First-principles data

* Ba$_2$PtZrO$_6$ (Fm-3m, #225), potassium replacing barium (K$_\text{Ba}$), at the defect's most favorable μ limit: r²SCAN with HSE06 band edges (remark: further charges may be stable) formation energy with the Fermi level at midgap -0.14 eV